Calculations on monoclinic InAsS (P2_1/m) with DFT (r2SCAN) yield a minimum first-shell coordination distance d_min of S of 2.543 Å and a distance from S to its farthest first-shell neighbor of 2.856 Å.